Simulation summary

We ran RPBE on rescaled r²SCAN geometries on a freestanding 0.67-nm-thick (100)-oriented thin film of niobium phosphide (NbP) in I41md (4 layers of atoms, upper face decorated with ordered hydrogen adatoms at an areal density of 2.6 nm⁻²) (remark: not checked against measurements) and found that its adsorption energy per H atom (against ½ H2, negative if bound, without zero-point energy) is -1.09 eV.